Compound & System & Method & Remark & Result \\
\hline
amorphous phase of In-Ga-Zn-O with 1:4:1 cation stoichiometry & O atom (neighbours Ga at 1.87 Å (which has 4 O), Ga at 1.94 Å (6 O), Zn at 1.95 Å (4 O), Zn at 2.39 Å (5 O)), sample 8, generated by quenching, no defect introduced & r2SCAN & not checked against measurements; a learned potential made the glass & ΔE$_{B}$(O 1s, initial state) with respect to the pristine-film O average -0.40 eV \\
amorphous InGaZnO4 (cooled at 3 K/ps) & O atom (bonded to 1 In and 2 Ga; to 1 In, 2 Ga and 1 Zn without the defect; 2.75 Å from the defect) at interstitial H (charge +1; as a hydroxyl; nearest metals Ga at 2.3 Å, Ga at 2.6 Å, In at 2.8 Å, Zn at 2.9 Å and In at 3.0 Å) & r2SCAN & not checked against measurements; a learned potential made the glass; includes a lasting rearrangement of the glass; without the cell's charged background, about 0.2 eV higher per unit of positive charge; with the core hole its sign may differ & ΔE$_{B}$(O 1s, initial state) with respect to the pristine-film O average 0.06 eV; initial-state chemical shift of the O 1s XPS binding energy from the same atom's defect-free value 0.08 eV \\
amorphous phase of In-Ga-Zn-O with 5:1:6 cation stoichiometry & O atom (bonded to 3 In and 1 Zn; 2.58 Å from the defect) at an O vacancy with one H 2.5 Å away (charge -1; as H on metal; the missing O was bonded to 3 In; the metals nearest to the vacant site are In at 1.9 Å, In at 2.2 Å, In at 2.4 Å, In at 2.5 Å and Ga at 3.6 Å) & r2SCAN & not checked against measurements; a learned potential made the glass; it may ionize in a larger cell; metals trap two of the electrons, and in HSE06 such forms are almost never as stable as charge +1; includes a lasting rearrangement of the glass; without the cell's charged background, about 0.2 eV higher per unit of positive charge; with the core hole its sign may differ & ΔE$_{B}$(O 1s, initial state) with respect to the pristine-film O average 0.43 eV; initial-state chemical shift of the O 1s XPS binding energy from the same atom's defect-free value 0.06 eV \\
amorphous In-Ga-Zn oxide (In:Ga:Zn = 1:2:1) & O atom (bonded to 2 Ga and 1 Zn; 3.11 Å from the defect) at an O vacancy holding one H (charge +1; as H on metal; the missing O was bonded to 1 In and 2 Ga; nearest metals Ga at 1.7 Å, In at 2.7 Å, Ga at 2.9 Å, Ga at 3.0 Å and Zn at 3.1 Å) & r2SCAN & not checked against measurements; a learned potential made the glass; without the cell's charged background, about 0.2 eV higher per unit of positive charge; with the core hole its sign may differ & ΔE$_{B}$(O 1s, initial state) with respect to the pristine-film O average 0.29 eV; initial-state chemical shift of the O 1s XPS binding energy from the same atom's defect-free value -0.19 eV \\